Simulation summary

We ran HSE12s on Al_Pt in cubic V₇Pt (Im3̄m, cubic) (substitution level 1/4) and found that its DOS within ~0.4 eV of E_F is 0.859 states/eV per atom.
We ran HISS on Cs2PdTeSe (Pmc21) and found that its V/N is 35.3 Å3/atom.
We ran r²SCAN+SOC on a (0 1 0)-oriented orthorhombic LaIrAl surface (Pnma, orthorhombic) (slab thickness = 4.2 Å) and found that its E_vac − E_F is 2.18 eV.
We ran HISS on Be2HgZnTe4 (P3m1) and found that its calculated smallest direct gap is 1.843 eV and its m_h* (harmonic average over directions) is 0.315 m0.